Calculated properties

1. gaseous WCl5(NEtMe), name: pentachloro(ethylmethylamido)tungsten: G0W0@ωB97X-D3(BJ)//ωB97X-D3(BJ) (remark: not checked against measurements) binding energy of occupied level 13 counted down from the HOMO, degenerate levels counted once 14.7 eV, binding energy of occupied level 14 counted down from the HOMO, degenerate levels counted once 14.8 eV, binding energy of occupied level 15 counted down from the HOMO, degenerate levels counted once 15.3 eV, binding energy of occupied level 16 counted down from the HOMO, degenerate levels counted once 16.0 eV, binding energy of occupied level 17 counted down from the HOMO, degenerate levels counted once 16.8 eV, binding energy of occupied level 18 counted down from the HOMO, degenerate levels counted once 17.6 eV
2. pristine W(110), ordered monolayer of the carboxylic acid C11H5F17O2 (R-COOH → RCOO* + ½ H2, R = 1H,1H,2H,2H-perfluorodecyl), 2.83 molecules/nm², 1 per cell: rev-vdW-DF2 (remark: a carboxylate has bent over, and binds through its carbon too) average number of bonds formed with the substrate 6 per molecule, mean d(C_mol–W_surf) 2.49 Å
3. a free-standing (101) film of 6 cation layers cut from tetragonal (P42/nmc) ZrO2, indexed on a 3.6 × 3.6 × 5.2 Å cell, with 2 H2O taken up on each face, doped with 2 Y for Zr and 1 O vacancy per 45 Å² cell, dopants in the outermost cation layer: r2SCAN on r2SCAN+rVV10 geometries (remark: the same calculation in r2SCAN+rVV10 missed its lab check) yttrium segregation energy with respect to the slab center (negative values favor segregation) -0.615 eV per Y
4. a-SiO2 (normal density, bond-switching model), one Xe atom, at one cell's bottleneck, in a ring of 7 Si and 7 O atoms, centred 2.21 Å from the nearest atom of the undisturbed glass, closest contact Xe to O 2.74 Å: r2SCAN+rVV10 (remark: not checked against measurements; the glass is a bond-switching model) gas permeation barrier, taken as the maximum insertion energy along the easiest path through the glass with respect to the free gas 2.26 eV, diffusion activation energy ED (maximum along the most favourable pathway through the glass, measured from the most stable site) 2.65 eV, zero-point energy (ZPE) correction to the energy barrier for permeation 0.02 eV
5. V_O near the SiO2/Si0.75Ge0.25(001) interface, Si0.75Ge0.25 strained to Si, 5.7 Å into the amorphous SiO2 from interface 1, total charge 0, reaction: Si-Si + NH3 → Si-NH2 + H-Si: HISS (remark: one path at one site in one model; an end point may not be fully relaxed; may include a change elsewhere in the stack; the path dips below its start; not checked against measurements) energy of the reaction-path starting point relative to the neutral site and NH3 at infinite separation -0.20 eV
6. clean (110) surface of InP, etch step *InCl + Cl2(g) → *InCl-Cl + Cl (on 1 P), where Cl is shared with In (Cl2 splitting its Cl-Cl bond; once the site has reacted with 1 Cl2), surface unit cell of 1.47 nm²: rev-vdW-DF2//r2SCAN+rVV10 (remark: not checked against measurements; a barrierless path may exist; a higher saddle may lie on the way; a lower path may exist; the saddle covers only a later part of the step) activation barrier relative to the initial state 0.46 eV, relative energy of the transition state, with the separated reactants as zero -2.21 eV
7. intermetallic OsAl [No. 221], beryllium diffusion via vacancies, occupying the Al lattice site, associated with a missing Al atom: r2SCAN (remark: this method missed its lab check; an upper bound) activation energy of diffusion at a fixed vacancy concentration 3.74 eV
8. surface reaction H2O* → OH* + H* over Ru(10-15) at a chd coverage of 1.2 per nm², 1.69 nm² cell, chd: 1,3-cyclohexadiene: harmonic transition-state theory on r2SCAN+rVV10//rev-vdW-DF2 (remark: the same calculation in rev-vdW-DF2 missed its lab check on clean surfaces' barriers; any barrier to entering the layer is left out) log10 γ (reaction probability per gas-phase collision with the surface, no blocking by the layer, 300 °C) -0.6